elementary step *RhO(Me-amd) → *Rh(Me-amd) + *O over Rh(111), Me-amd: N,N'-dimethylacetamidinate | rev-vdW-DF2 | Rh-O distance in the transition state (breaking bond): 2.60 Å | magnitude of the transition state's imaginary frequency (rigid slab): 206 cm-1 | net Bader charge on the adsorbate in the transition state: -0.79 e | zero-point correction to the forward barrier: 0.01 eV